When Au4N3Br2Cl (space group C2) (+1.5% uniaxial strain along [100]) is calculated with r2SCAN meta-GGA, the cell length a is 11.63 Å, the length of lattice vector b is 5.164 Å, the cell parameter along the c axis is 8.280 Å, the density is 8.535 g/cm³, the mean nearest-neighbour (NN) spacing is 2.159 Å and the shortest N–X distance (X in the first shell) is 2.003 Å.
We ran DFT (PBE) on Cd2Bi (space group P6/mmm) and found that its cell length a is 4.995 Å, its cell parameter along the c axis is 3.741 Å, its density is 8.911 g/cm³, its mean nearest-neighbour (NN) spacing is 3.068 Å and its minimum nearest-neighbour distance for Bi is 3.437 Å.
We ran DFT (PBEsol) on Ta2O5 (space group Cmmm) (+0.5% biaxial strain in the (001) plane) and found that its cell length a is 3.865 Å, its length of lattice vector b is 13.08 Å, its cell parameter along the c axis is 3.863 Å, its density is 7.513 g/cm³, its mean nearest-neighbour (NN) spacing is 1.943 Å and its shortest Ta–X distance (X in the first shell) is 1.912 Å. In the lab, unstrained Ta2O5 (orthorhombic) shows a density of 8.02 g/cm³ (theoretical density).
We ran r2SCAN meta-GGA on ordered AlW0.5Mo0.5 (space group C2/m) ((001) in-plane biaxial strain of +2%) and found that its cell length a is 5.543 Å, its length of lattice vector b is 8.708 Å, its cell parameter along the c axis is 2.708 Å, its density is 8.898 g/cm³, its mean nearest-neighbour (NN) spacing is 2.708 Å and its shortest W–X distance (X in the first shell) is 2.708 Å.
We ran r2SCAN meta-GGA on ordered Mg0.5Cd0.5Sn0.5Ge0.5O3 (space group R3) ((0001) in-plane biaxial strain of -3%) and found that its cell length a is 5.090 Å, its cell parameter along the c axis is 14.14 Å, its density is 6.657 g/cm³, its mean nearest-neighbour (NN) spacing is 1.942 Å, its shortest O–X distance (X in the first shell) is 1.867 Å and its distance from O to its farthest first-shell neighbor is 2.015 Å.
When SnCO4 (space group Cc) ((001) in-plane biaxial strain of -1%) is calculated with DFT (PBEsol), the cell length a is 7.884 Å, the length of lattice vector b is 4.855 Å, the cell parameter along the c axis is 7.758 Å, the density is 4.587 g/cm³, the mean nearest-neighbour (NN) spacing is 1.484 Å and the shortest C–X distance (X in the first shell) is 1.371 Å.
When Li2ThN2 (space group P-3) (at 3 GPa) is calculated with r2SCAN meta-GGA, the cell length a is 6.363 Å, the cell parameter along the c axis is 5.442 Å, the density is 7.151 g/cm³, the mean nearest-neighbour (NN) spacing is 2.082 Å, the shortest N–X distance (X in the first shell) is 1.990 Å and the distance from N to its farthest first-shell neighbor is 2.090 Å. As measured, Li2ThN2 (P-3) at ambient pressure has a = 6.388 Å and a density of 6.98 g/cm³ (X-ray density).
When FeAl (space group Pm-3m) is calculated with DFT (PBEsol), the cell length a is 2.846 Å, the density is 5.969 g/cm³, the mean nearest-neighbour (NN) spacing is 2.464 Å, the shortest Fe–X distance (X in the first shell) is 2.464 Å and the distance from Fe to its farthest first-shell neighbor is 2.464 Å. Experimentally, it has a = 2.903 Å (CsCl type) and a density of 5.56 g/cm³.